LDA (on a learned potential's structures, which DFT didn't relax again where its forces were small, with any size correction from that potential's own relaxations) gives Sr3ScRhO6 in R-3c (ion: Cu, by: interstitial, directions: 1) a Cu interstitial migration energy Em of 0.70 eV. r2SCAN predicts that trigonal Hf2BBi2 in P-3m1 has a formation energy of -0.5 eV/atom. r²SCAN+rVV10 gives the (100) face of pyrite-type PtP2 an E_surf of 1.9 J/m². r²SCAN+rVV10 predicts that cubic K2SiCl6 in Fm-3m has a ρ of 2.44 g/cm3, an energy relative to the most stable decomposition products of 24 meV/atom and an E_coh of 3.44 eV/atom. learned potential, on a structure that it relaxed and DFT didn't predicts that the (001) face of tetragonal NdRhIn5 in P4/mmm has a ΔE_H* (MLFF energy and relaxation, not DFT-relaxed) of 0.00 eV. VASP (PBE) gives an AlAs region 0.8 µm thick with a doping level of 5 × 10¹⁵ cm⁻³ (remark: an upper limit) a log10 of the tunneling current density at breakdown of -20 A/cm². r2SCAN predicts that MgTeF6 in R-3 has a formation energy of -2.7 eV/atom. RPBE gives the (101) face of tetragonal LaIrZnSnGe in P4/nmm a RPBE adsorption energy of CH3 of 0.91 eV. r2SCAN predicts that the (110) face of tetragonal RaAl2Ge2 in P4/nmm has an E_surf of 0.7 J/m². r2SCAN gives cubic Li2ZnH4 in Fd-3m a magnetic moment of 0.0 μB per atom. r2SCAN predicts that orthorhombic Sc2Zr3Pt3 in Cmcm has a mean atomic volume of 20 A^3/atom. r²SCAN+rVV10 predicts that rhombohedral InAcI in R-3m has a magnetic moment of 0.0 μB per atom. r2SCAN predicts that orthorhombic La2RhCuPb in Pmc21 has a formation energy of -0.6 eV/atom. PBE predicts that the (110) face of cubic PaOs in Pm-3m has a work function Φ of 3.2 eV. r²SCAN+rVV10 predicts that tetragonal TbScCl6 in P42nm (remark: 4f moments left out) has a magnetic moment of 0.0 μB per atom. VASP (PBEsol with hybrid band edges) gives 10^16.9 cm⁻³ As-doped ZnTe from growth at 600 °C and anion share 0.5 a log10 of the p-type carrier density in 1/cm³ of 16.86 and a supersaturation Δμ of -0.406 eV.